At the HSE06 level, ZnPb3S3Se (space group P3m1) shows a calculated smallest direct gap of 2.144 eV.

According to PBEsol+D3(BJ), KTlS (space group P3m1) has a calculated smallest direct gap of 1.700 eV.